First-principles data

1. amorphous Al2O3 surface with OH at an areal density of 7.2 nm⁻², surface O atom (bonded to 2 Al, and to C of the adsorbate; 0.9 Å below the adsorbate-free surface's top heavy atom) beside reacted CH2 (turned into CH3 (with H from the slab, on O)), coverage 0.90 per nm²: PBEsol ΔSCF on r²SCAN+rVV10 geometries (remark: one small patch, and a learned potential made the glass; the surface is metastable, as it has a lower form; other products may be lower) oxygen 1s ionisation energy referred to the adsorbate-free surface's vacuum level after calibration against a single measured line 537.69 eV, XPS chemical shift of O 1s from the substrate component 1.64 eV
2. amorphous SiO2 surface with OH at an areal density of 4.1 nm⁻², O atom (bonded to C and Hf; one of 3 alike) of intact adsorbed Hf(OMe)4, coverage 0.69 per nm²: PBEsol ΔSCF on r²SCAN+rVV10 geometries (remark: its lab check passed, but had no case like this; one small patch, and a learned potential made the glass; the surface is metastable, as it has a lower form) oxygen 1s ionisation energy referred to the adsorbate-free surface's vacuum level after calibration against a single measured line 536.86 eV, XPS chemical shift of O 1s from the substrate component -1.30 eV